First-principles data

Compound	System	Method	Unit-cell edge length a [Å]	Average of the 8 shortest interatomic distances from the doping site [Å]	per-atom volume change ΔV/V0 [%]
CsCl-type VRu	Pb_V center, 1 in 16	r2SCAN	3.009	2.737	2.337